| Compound | Case | Functional | Remark | Result |
|---|---|---|---|---|
| InGaZnO4 in the amorphous phase | O atom (bonded to 4 In; 3.27 Å from the defect) at an O vacancy holding one H (charge +1; as H on metal; the missing O was bonded to 1 In, 1 Ga and 2 Zn; nearest metals Ga at 1.9 Å, In at 2.3 Å, Zn at 2.6 Å, Zn at 3.1 Å and In at 3.6 Å) | DFT (r2SCAN) | such values missed their lab check; a learned potential made the glass; includes a lasting rearrangement of the glass | quadrupole coupling C_Q of ¹⁷O -2.38 MHz; field-gradient asymmetry η 0.23 |
| amorphous In-Ga-Zn oxide (In:Ga:Zn = 4:2:3) | O atom (bonded to 2 In, 1 Ga and 1 Zn; to 1 In, 1 Ga and 1 Zn without the defect; 2.61 Å from the defect) at an O vacancy holding two H (charge 0; as two H on metals; the missing O was bonded to 3 In and 1 Zn; nearest metals Zn at 2.1 Å, In at 2.2 Å, In at 2.3 Å, In at 2.5 Å and Zn at 3.1 Å) | HSE06 on r2SCAN geometries | such values missed their lab check; a learned potential made the glass | quadrupole coupling C_Q of ¹⁷O 2.27 MHz |
| amorphous oxide with a metal composition of In:Ga:Zn = 1:4:1 | O atom (bonded to 1 In and 2 Ga; 3.71 Å from the defect) at interstitial H (charge -1; as H on metal; nearest metals Ga at 1.6 Å, Zn at 2.5 Å, Ga at 2.7 Å, In at 2.9 Å and In at 3.3 Å) | DFT (r2SCAN) | such values missed their lab check; a learned potential made the glass; usually not the lowest form at this charge | quadrupole coupling C_Q of ¹⁷O 5.49 MHz; field-gradient asymmetry η 0.48 |